isolated neutral Ne–Zn atom pair, lowest-energy electronic solution found, vs. two non-interacting atoms / scalar-relativistic LDA (remark: not checked against measurements) / pair potential V(r) at r = 1.6 Å: 3.008 eV / pair potential V(r) at r = 1.8 Å: 1.408 eV / pair potential V(r) at r = 2 Å: 0.673 eV / pair potential V(r) at r = 2.2 Å: 0.310 eV / pair potential V(r) at r = 2.4 Å: 0.126 eV / pair potential V(r) at r = 2.6 Å: 0.035 eV
fluorinated (101̄0)-oriented wurtzite ZnO, fluorine areal density 11.9×10¹⁴ cm⁻², ligand transfer F* + SOCl2 → Cl* + SOFCl, which hands Cl to a top Zn atom (originally bonded to 4 F and 1 O), A = 1.34 nm² per surface cell / HSE06-D3(BJ)//r²SCAN+rVV10 (remark: r2SCAN+rVV10 missed its lab check on barriers; the surface is metastable, as it has a lower form) / activation energy Ea, referenced to the adsorbed state: 0.86 eV / transition-state energy relative to the separated reactants: 0.37 eV / reverse barrier from the adsorbed products: 0.60 eV
amorphous form of InGaZnO₄, O atom (bonded to 3 In and 1 Ga; 3.07 Å from the defect) at interstitial H (charge -1; as H on metal; nearest metals In at 1.8 Å, In at 1.8 Å, Ga at 2.7 Å, Ga at 3.1 Å and In at 3.2 Å) / HSE06 on r²SCAN geometries (remark: such values missed their lab check; a learned potential made the glass; usually not the lowest form at this charge) / ¹⁷O quadrupole coupling constant (C_Q): 1.81 MHz
bare W(100), one impact of a neutral 25 eV He atom, incident along the normal, on a line that passes 0.70 Å from W at the top and 1.57 Å from W 1.5 Å below the top, slab at 0 K / r²SCAN molecular dynamics (remark: not checked against measurements; one trajectory, not a mean) / reflected He kinetic energy: 23.61 eV / ratio of outgoing to incoming kinetic energy for scattered helium: 94.5 % / θf (scattered He, from normal): 22 degrees / scattering angle of reflected He relative to the incident direction: 158 degrees
atomic C on Mo(110) / rev-vdW-DF2 / d(C_ads–Mo_surf), shortest: 1.99 Å
clean Ru(0001) surface, reaction HfCpCl3 → C5H4Cl3Hf* + H* (by C-H scission; HfCpCl3 = trichloro(cyclopentadienyl)hafnium) at a full inhibitor layer of bis(dimethylamino)dimethylsilane (bound by SiMe2(NMe2)2 → SiC6H17N2* + ½ H2; 1.9 per nm²), slab cell with a surface area of 1.57 nm² / rev-vdW-DF2//r²SCAN+rVV10 (remark: not checked against measurements; the inhibitors move aside, over an unknown barrier) / transition-state energy relative to the separated reactants: 0.83 eV / activation energy Ea referenced to the adsorbed state: 1.35 eV / inhibitor-induced shift in transition-state energy (inhibited minus uninhibited surface, each at its best site): 2.81 eV / final-state energy with products adsorbed, relative to reactants at infinite separation: -0.53 eV
TiF₂(H₂O)₄²⁺ (aq), octahedral structure, 2S + 1 = 1 / ωB97M-V/SMD//B3LYP-D4 with 12 explicit outer waters / sum of IAO charges on the outer-shell water molecules: 0.84 e
bulk tetragonal (P42/nmc) HfO2 / PBEsol on r²SCAN+rVV10 geometries (remark: not checked against measurements) / energy with respect to the bulk monoclinic (P21/c) phase: 134.8 meV per cation
monoclinic (P21/c) HfO2 with Ba on 3.12% of the cation sites and compensating vacancies on 1.56% of the O sites, clamped to the polar phase's (001) plane at +3% biaxial strain, in its own lowest orientation, one quasi-random Hf31BaO63 cell / DFT-LDA (remark: not checked against measurements) / min(apc, bpc, cpc): 5.044 Å / second-longest pseudocubic lattice parameter: 5.128 Å / long-axis lattice parameter of the pseudocubic cell: 5.358 Å
gaseous MoOBr3, name: tribromooxomolybdenum / ωB97M-V//ωB97X-D3(BJ) / cation relaxation energy (E_relaxed − E_neutral geometry): -0.32 eV / change in anion energy upon geometry optimization from the neutral structure: -0.47 eV
saddle-point configuration for an inward N hop at the Rh(110) surface, 1.6 nitrogen atoms nm⁻², on the path linking the energetically preferred shallow (≤ 2.15 Å) and deeper (2.15–4.3 Å) subsurface positions / rev-vdW-DF2 (remark: run without spin, though it may be magnetic) / N vibrational frequency (lower of two transverse modes, frozen lattice): 593 1/cm / N vib. freq. (fixed host, higher of 2 modes ⊥ to path): 776 1/cm
gaseous GaMe(OSiMe3), name: methyl(trimethylsiloxo)gallium / binary-encounter-Bethe (BEB) theory on Hartree-Fock orbitals with an ωB97M-V threshold (remark: not checked against measurements) / Maxwellian electron-impact ionization rate coefficient at Te = 2 eV: 5.4e-16 m³/s / Maxwellian electron-impact ionization rate coefficient at Te = 3 eV: 3.8e-15 m³/s / Maxwellian electron-impact ionization rate coefficient at Te = 5 eV: 2.4e-14 m³/s / Maxwellian electron-impact ionization rate coefficient at Te = 10 eV: 1.3e-13 m³/s
gas-phase dissociative ionization e⁻ + Zr(vinyl)Cl3 → ZrCl3 + C2H3⁺ + 2 e⁻ / r²SCAN-D4//ωB97X-D3(BJ) (remark: not checked against measurements) / thermochemical threshold at 0 K: 11.98 eV
the reaction AlH(CH3)2Cl* + ScCl2* → AlH(CH3)Cl* + Sc(CH3)Cl2* on Al/Sc-terminated Al3Sc(111) / optB88-vdW//rev-vdW-DF2 (remark: this method puts whole depositions too far uphill) / reaction energy E_rxn, non-interacting separate adsorbates: -0.01 eV
clean CoSi₂(111) surface with Si–Co–Si trilayer termination, F atom (bonded to C; one of 6 alike) of intact adsorbed hexafluoroacetylacetone (enol), adsorbate coverage of 0.91 per nm² / PBEsol ΔSCF on r²SCAN+rVV10 geometries (remark: its lab check passed, but had no case like this) / F 1s binding energy (referenced to the Fermi level, calibrated to one measured line): 687.12 eV
gas-phase dissociative electron attachment e⁻ + Ru(MeCp) → Ru⁻ + MeCp / PBE0-D3(BJ)//ωB97X-D3(BJ) (remark: not checked against measurements; an atom's spin-orbit lowering may be too small) / thermochemical threshold at 0 K: 2.25 eV